DFT results

Within RPBE on rescaled r²SCAN geometries, a free-standing (112) nanofilm (thickness 0.68 nm) of NbAs (space group I4_1md, No. 109) (thickness: 6 atomic layers, non-equivalent faces, top termination: Nb, top-side adsorbate: N (ordered, 3.2 atoms/nm²), T = 300 K, J ∥ [11-1]) (remark: not checked against measurements; functionals differ widely on its moments) is found to have a ballistic Landauer conductance per width of 2.26 G₀/nm, a Sharvin conductance per unit cross section GSh/A of 0.256 ×10¹⁵ S/m², a ratio of ballistic conductance per cross-sectional area to that of the bulk of 8.04 and a σ/σ_bulk in the constant relaxation time approximation with τ = τ_bulk of 4.36.